Simulation summary

crystal; symmetry; system; measured; method; remark; result
ordered Ga0.5Al0.5As; Cm, No. 8; -; -; PBEsol; -; As-site bond length averaged over the 4 nearest neighbours 2.457 Å
Sc3InAl2N6; Amm2, No. 38; -; -; HSE06; -; calculated E_g^dir 2.459 eV
In4AlGaAs4Sb2; P3m1, No. 156; uniaxial strain ε = -2.4% along [1-100]; -; PBEsol; -; calculated band gap 0.0 eV
Li4NbCu3O8; C2/m, No. 12; -; -; HSEsol; -; total magnetic moment per atom 0.2 μ_B/atom
TiFePtNi; Pmmm, No. 47; lattice parameters set to MnFePtNi values; -; PBE; -; "average nearest-neighbour interatomic distance 2.629 Å; Ti-site bond length averaged over the 12 nearest neighbours 2.648 Å"
CdZnGa4O8; F-43m, No. 216; uniaxial strain ε = -1.2% along [110]; -; MACE-MPA-0+D3(BJ) (machine-learned potential); -; volume per atom 11 Å3/atom
W3SnS7Se; P3m1, No. 156; -; -; PBE+D3(BJ); -; volume per atom 19 Å3/atom
Bi2Se; P-3m1, No. 164; uniaxial strain ε = +1.2% along [11-20]; -; GFN1-xTB (tight binding); doubtful: it relaxed to a cell whose proportions differ from the given one's by over 8%; volume per atom 29 Å3/atom
MgSn5O6; P3m1, No. 156; lattice parameters set to MgZn5O6 values; -; PBE; -; mean density of states in a window of roughly ±0.4 eV centred on E_F 0.275 states/eV per atom
TaW3S8; Pmm2, No. 25; (010) plane strained biaxially by -1%; -; rev-vdW-DF2; -; "mean density of states in a window of roughly ±0.4 eV centred on E_F 0.271 states/eV per atom; E_strain 3.534 meV atom⁻¹; average in-plane normal stress (+ tensile, − compressive) -2.969 GPa"
Cs2MnFeS4; Imm2, No. 44; (001) plane strained biaxially by -2%; -; PBE; not the ground state; total magnetic moment per atom 0.5 μ_B/atom
AgCuGa2Se4; I-4, No. 82; (001) plane strained biaxially by +2%; -; SevenNet-l3i5 (machine-learned potential); -; volume per atom 25 Å3/atom
MoHfS4; -; isolated sheet, lattice parameters set to MoReS4 values; -; r2SCAN; -; vacuum work function 6.2 eV
Se; P3121, No. 152; uniaxial strain ε = -1% along [11-20]; -; PET-OMAD-S+D3(BJ) (machine-learned potential); -; "E_strain 0.173 meV atom⁻¹; tension-positive uniaxial stress -0.486 GPa"
Ni2NH; P-4m2; at 16 GPa; -; PBEsol; -; volume per atom 7 Å3/atom
PtGe3Se3Te; P4/mmm; +2% uniaxial strain along [110], other dimensions held; -; r2SCAN; -; "E_strain 3.045 meV atom⁻¹; tension-positive uniaxial stress 2.373 GPa"
Fe2IrPtNi4; Pmm2, No. 25; -; -; PBEsol; -; "mean density of states in a window of roughly ±0.2 eV centred on E_F 1.022 states/eV per atom; spin polarization near the Fermi level -21.76 %; largest local spin magnetic moment μ_spin 2.922 μB"
NbP; I41md; +3% biaxial strain in the (001) plane; -; PET-MAD-S 1.6+D3(BJ) (machine-learned potential); -; "E_strain 27.02 meV atom⁻¹; average in-plane normal stress (+ tensile, − compressive) 9.007 GPa"
WC-type WN; -; (0001) plane strained biaxially by +1%; -; r2SCAN; -; "mean density of states in a window of roughly ±0.2 eV centred on E_F 0.511 states/eV per atom; mean Fermi speed 7.053 10⁵ m/s"
KFe2S6; Fd-3m, No. 227; external pressure of 8 GPa; -; PBEsol; not the ground state; "mean density of states in a window of roughly ±0.4 eV centred on E_F 0.769 states/eV per atom; spin polarization near the Fermi level -26.25 %; largest local spin magnetic moment μ_spin 1.311 μB"
ordered MoSe0.5Te1.5; -; isolated sheet, +0.5% in-plane uniaxial strain perpendicular to the shortest lattice vector; -; PBEsol; -; "E_strain 0.188 meV atom⁻¹; σ_2D (uniaxial, tensile positive) 0.454 N/m"
MoW6Co; P-6m2, No. 187; -; -; PBE; -; "mean density of states in a window of roughly ±0.2 eV centred on E_F 1.212 states/eV per atom; spin polarization near the Fermi level -20.28 %; largest local spin magnetic moment μ_spin 0.858 μB"
Al2Au; Fm-3m, No. 225; lattice parameters set to Al2Cu values; -; PBE; without LO-TO splitting; maximum zone-center phonon frequency (no LO-TO splitting) 332 cm^-1
ordered AlSe0.5S0.5; P-6m2, No. 187; (0001) plane strained biaxially by -0.75%; -; r2SCAN+rVV10; -; volume per atom 23 Å3/atom
ordered In0.5Ga0.5Te; R3m, No. 160; -; -; SevenNet-l3i5+D3(BJ) (machine-learned potential); without LO-TO splitting; maximum zone-center phonon frequency (no LO-TO splitting) 228 cm^-1
Au2AgGe; P-6m2, No. 187; -; -; PET-OMat-S (machine-learned potential); -; lowest ω_opt(Γ) (< 0 if imaginary) 69.04 cm^-1
Pt3S2Se4; C2/m, No. 12; -; -; optB88-vdW; doubtful: it relaxed to a cell whose proportions differ from the given one's by over 8%; bulk modulus 47 GPa
Sc3Al2N5; R-3m; -1.5% uniaxial strain along [0001]; -; PBEsol; -; average transverse strain 0.260 %
TiO2; Fd-3m, No. 227; biaxially strained by +2.25% in the (001) plane, cell otherwise fixed; -; LDA; -; "E_strain 14.20 meV atom⁻¹; average in-plane normal stress (+ tensile, − compressive) 4.322 GPa"
ordered Ga0.5In1.5O3; Cm, No. 8; -; -; HSE06@PBE; -; calculated E_g^dir 2.464 eV
Al4AsSb2P; Pm; -; -; r2SCAN; doubtful; electron effective mass m* 0.18 m_0
epsilon-Fe3N; -; (11-20) plane strained biaxially by -1%; unstrained Fe3N (ε, P6322): saturation moment per atom 1.49 μB (298 K); PBEsol; -; total magnetic moment per atom 1.4 μ_B/atom